| formula | symmetry | system | method | remark | result |
|---|---|---|---|---|---|
| Si | Fd3̄m | B_Si at a Lomer edge dislocation, Burgers vector 1/2⟨110⟩, line along ⟨110⟩, glide plane (001), core structure: 5/7 ring, one defect per 15.4 Å of line | r2SCAN | this method missed its lab check; may be wrong, to judge by measurements; the crystal between the cell's cores is strongly sheared | Eb to the dislocation (q = -1, Eb > 0 attractive) 0.85 eV |
| gallium nitride (GaN) | P6₃mc | S substituting for N at a c-type threading screw dislocation (TSD), b = [0001], u = [0001], lowest-energy core of those found, linear defect density 1/(10.4 Å) | r2SCAN | this method missed its lab check in Si | Eb to the dislocation (q = +1, Eb > 0 attractive) 1.81 eV |
| GaAs | F-43m | Mg on Ga's site at the perfect screw dislocation, Burgers vector 1/2⟨110⟩, line along ⟨110⟩, core structure: glide set, reconstructed with a double period, one defect per 16.0 Å of line | r2SCAN | this method missed its lab check in Si | Eb to the dislocation (q = -1, Eb > 0 attractive) 0.51 eV |
| SiC | F4̄3m | O substituting for C at the Si core of a 30° Shockley partial, Burgers vector 1/6⟨112⟩, line along ⟨110⟩, glide plane (111), core structure: glide set, with its core atoms paired along the line, one defect per 12.3 Å of line | dielectric-dependent r2SCAN hybrid on r2SCAN geometries | the same calculation in r2SCAN missed its lab check in Si | Eb to the dislocation (q = +2, Eb > 0 attractive) 0.48 eV |
| Mo | Im-3m | Hf on Mo's site at the 1/2⟨111⟩ screw dislocation, Burgers vector 1/2⟨111⟩, line along ⟨111⟩, one defect per 8.1 Å of line | r2SCAN on PBEsol geometries | this method missed its lab check in other metals | binding energy to the dislocation (positive = attractive) 0.10 eV |
| W | Im3̄m | Y solute substituting for W at the edge dislocation with Burgers vector 1/2⟨111⟩, b = 1/2⟨111⟩, line direction ⟨112⟩, slip plane (110), defect spacing of 7.7 Å along the line | PBEsol | the same calculation in r2SCAN missed its lab check | binding energy to the dislocation (positive = attractive) 2.13 eV |